Simulation summary

crystal & symmetry & case & functional & surface energy [J m-2] \\
\hline
InAl4PSb4 & I-4 & (100) surface, 14.4 Å film & DFT-r2SCAN & 1.02 \\